r2SCAN meta-GGA predicts that an O atom (of a hydroxyl; neighbours Ga at 1.88 Å (which has 4 O), Zn at 2.06 Å (5 O); H at 0.992 Å; 0.99 Å from the defect) at interstitial H (charge +1; as a hydroxyl; nearest metals Zn at 2.3 Å, Ga at 2.4 Å, Zn at 2.8 Å, In at 3.0 Å and Ga at 3.1 Å) in amorphous InGaZnO4 (remark: such values missed their lab check; a learned potential made the glass; the structure isn't a minimum in HSE06; includes a lasting rearrangement of the glass) has a C_Q (e²qQ/h) of ¹⁷O of -4.74 MHz and a quadrupolar asymmetry of 0.50.